Simulation summary

Within r²SCAN with HSE06 band edges, C replacing N in ScGa7N8 (scandium gallium nitride) [Cm] (Wyckoff position 2a (0.69, 0, 0.0)) (remark: further charges may be stable) is found to have an emission width at 300 K (electron capture at charge 0) of 0.37 eV.
strontium hydride iodide [P4/nmm] was studied in r²SCAN+rVV10, where its exfoliation energy equals 15.8 meV/Å², its exfoliation energy equals 49 meV/atom and its layer ionisation energy equals 6.80 eV.
A vacancy on the Ga sublattice in gallium(III) iodate [P63] (assuming phase equilibrium with the bulk decomposition products) was studied in r²SCAN with HSE06 band edges (remark: further charges may be stable), where its formation energy with Fermi level at valence band top (charge +3) equals 0.79 eV, its formation energy with Fermi level at valence band top (charge +2) equals 0.83 eV, its formation energy with Fermi level at valence band top (charge +1) equals 0.56 eV, its formation energy with Fermi level at valence band top (charge 0) equals 2.67 eV, its formation energy with Fermi level at valence band top (charge -1) equals 5.28 eV and its formation energy with Fermi level at valence band top (charge -3) equals 10.34 eV.
Within DFT (r2SCAN), a (0001) slab of Zr5Ga2C3 (zirconium gallium carbide) [R-3m] (Zr-terminated, with C beneath and, on the other side, Ga-terminated, with Zr and C beneath) is found to have a mean surface energy of 2.00 J/m² and a mean tensile surface stress averaged over directions of 1.7 N/m.
Within r²SCAN with HSE06 band edges, interstitial O in Gd2S3-type Y2O3 [Pnma] (in the growth that favours it most) (remark: further charges may be stable) is found to have a formation energy with Fermi level at valence band top (charge 0) of 2.51 eV and a formation energy with Fermi level at valence band top (charge -2) of 5.93 eV.
Al replacing Mg in Cu2MgO4 (copper magnesium oxide) [I41/a] (assuming phase equilibrium with the bulk decomposition products) was studied in r²SCAN with HSE06 band edges, where its formation energy with Fermi level at valence band top (charge +1) equals -0.21 eV and its formation energy with Fermi level at valence band top (charge 0) equals 1.79 eV.
Within r²SCAN+rVV10 with HSE06 band edges, Ag on Ga's site in Ag2GaAlTe4 [I-4] (remark: further charges may be stable) is found to have a unpaired electrons (charge -1) of 1 and a unpaired electrons (charge -2) of 0.00.
A (211) slab of YCu7O12 (yttrium copper oxide) [Im-3] (O-terminated, with O beneath, from the bulk band edges) was studied in DFT (r2SCAN), where its electron affinity equals 5.31 eV.
Within hybrid DFT (HSE06), a (100) slab of Zn4SeS3 [P-43m] (terminated by half a plane of Zn, with SeS beneath, from the bulk band edges) is found to have an ionization energy of 6.13 eV.
Within hybrid DFT (HSE06), Si on Ga's site next to a vacancy of Ga in InGaZnO4 [P2/m] (an ordered alloy) (remark: the host may rearrange around Si_Ga–v_Ga(+1); Si_Ga–v_Ga can rearrange into a lower defect) is found to have a net spin moment (charge +1) of 1 μB.
A (001) slab of Sr2FeUO6 (strontium iron uranium oxide) [P21/c] (terminated by half a plane of Sr2O2, with 2 O beneath, from the bulk band edges) was studied in r²SCAN+U, where its ionization energy equals 2.54 eV.
O replacing P in Sr2GaSiP [P21/m] was studied in r²SCAN+rVV10 with HSE06 band edges (remark: further charges may be stable), where its transition level above valence band (+1/0) equals 0.43 eV and its transition level below conduction band (+1/0) equals 0.01 eV.
Within DFT (r2SCAN), a random alloy of CoNiMnGa [Fm-3m] is found to have a volume of 11.8 Å³/atom.
Within r²SCAN+rVV10 with HSE06 band edges, Li replacing Sn in stannous telluride [Pnma] is found to have a transition level above valence band (0/-1) of 0.00 eV and a transition level below conduction band (0/-1) of 0.46 eV.
Within DFT (r2SCAN), a (11-20) slab of Sc3NiAl3Ge2 (scandium nickel aluminum germanide) [P-62m] (terminated by 2 Al, with NiGe2 beneath) is found to have a work function of 4.18 eV.
Within DFT (r2SCAN), a (001) slab of Y2OS2 [P21/c] (S-terminated, with S and O beneath) is found to have a surface energy of 0.87 J/m2.